DFT results

formula, space group, case, theory, volume [Å³/atom]
tetragonal tantalum monoarsenide (TaAs), #109, -, PBEsol, 17.1
cubic Ag3LiCl4, #215, -3% (001) biaxial strain, CHGNet 0.3.0 (machine-learned potential), 25.9
monoclinic Ga3AlN4, #9, -, PBEsol, 11.1
MoSi2-type Al2Os, -, +1.6% (001) biaxial strain, r2SCAN, 14.1